Calculations on the (11-20) surface of In5P4As (R-3m) (3.9 Å film) with HISS (remark: doubtful) yield a computed band gap of 0.49 eV.
Calculations on a tin dopant on a zinc site (SnZn) in wurtzite ZnTe (P6₃mc) (1/18 substitution) with DFT-LDA yield a substitution energy of 1.76 eV.
Calculations on a (100) slab of BaSn₂Ge₂ (I4/mmm) (7.4 Å thick layer) with DFT (r2SCAN) yield a work function of 3.55 eV.
Calculations on the (100) surface of Ca2PtO4 (Pbam) (5.7 Å film) with SCAN+rVV10 yield a computed band gap of 0.45 eV.
Calculations on a bismuth dopant on a tellurium site (BiTe) (next to 1 Hg and 3 Zn) in BeHg₃Zn₂Te₆ (Cm) (1/18 substitution) with hybrid DFT (HSE06) yield a substitution energy of 2.15 eV.
Calculations on a neutral sulfur antisite on the copper site (SCu) in MgCuSnS₄ (Imma) (relative to the pure elements, supercell of 28 atoms) with r²SCAN-L (remark: doubtful: it includes the strain energy of another functional's geometry) yield a defect formation energy of 1.69 eV.
With HSE06+D3, we obtain for a two-dimensional structure of ZrGeSSe₃ (Cmc2₁) (number of layers: 1) an ionization energy of 5.56 eV.
With hybrid DFT (HSE06), we obtain for Ni₃Sn₄ (R3̄m) a density of states within about 0.4 eV of the Fermi level of 0.303 states/eV per atom.